First-principles data

- AlPO4 in I-4, neutral Al vacancy, under -1% of biaxial strain in the (001) plane, 30-atom cell, from the pure elements: MACE-MPA-0 (machine-learned potential) energy of formation 13.0 eV
- B2 MgRh, neutral B interstitial (Bᵢ), magnesium-rich, 32 atoms/cell: DFT (PBE) energy of formation 0.1 eV
- triclinic ordered Ta₀.₂₅Nb₀.₇₅P in P1, #1, neutral vacant Nb site (Vac_Nb) (site 1 of 3), pure-element reservoirs, 24-atom supercell: MACE-MPA-0 (machine-learned potential) energy of formation 3.1 eV
- trigonal InGa₂As₃ in P3m1, #156, neutral Cu interstitial (Cuᵢ), pure-element reservoirs, 24-atom supercell: PW91 (remark: doubtful: it includes the strain energy of another functional's geometry) energy of formation 1.3 eV
- trigonal GaAl₂P₃ in P3m1, #156, neutral P-on-Ga antisite (P_Ga), pure-element reservoirs, 24-atom supercell: r2SCAN meta-GGA (remark: doubtful: it includes the strain energy of another functional's geometry) energy of formation 3.0 eV
- hexagonal ordered Ge₁.₅Si₁.₅N₄ in P6̄, #174, neutral vacant N site (Vac_N) (next to 3 Si), pure-element reservoirs, 28-atom supercell: DFT (PBEsol) (remark: doubtful) energy of formation 5.5 eV
- GeSi5 in I-4m2, neutral Si vacancy (site 2 of 3), 30-atom cell, Ge-rich: PET-OMat-S (machine-learned potential) energy of formation 3.6 eV
- rhombohedral nickel monoaluminide in R3̄m, #166, neutral vacant Al site (Vac_Al), biaxial ε∥ = +1.6% in (0001) ({111} in cubic indices), 32 atoms/cell, Al-rich chemical potentials: MACE-MPA-0 (machine-learned potential) energy of formation 1.8 eV
- orthorhombic MnPd₂ in Pnma, #62, neutral Mn-on-Pd antisite (Mn_Pd) (site 1 of 2), manganese-rich, 24 atoms/cell: r2SCAN meta-GGA energy of formation -0.4 eV
- orthorhombic NaO₄Cl in Cmcm, #63, neutral vacant Na site (Vac_Na), pure-element reservoirs, 36-atom supercell: DFT (PBEsol) energy of formation 5.5 eV
- CuPt-ordered InGaAs2 in R3m, neutral As vacancy (next to 1 Ga and 3 In), 28-atom cell, from the pure elements: DFT (PBEsol) energy of formation 2.1 eV
- tetragonal Nb₂W₃ in I4/mmm, #139, neutral vacant W site (Vac_W) (next to 4 Nb and 4 W), tungsten-rich, 25 atoms/cell: rev-vdW-DF2 (remark: doubtful: it includes the strain energy of another functional's geometry) energy of formation 3.7 eV